When the monoclinic Hf2CoSi2 (010) surface (C2/m) (3.8 Å film) is calculated with r²SCAN, the D(E) averaged from about 0.2 eV below to about 0.2 eV above EF is 0.792 states/eV per atom.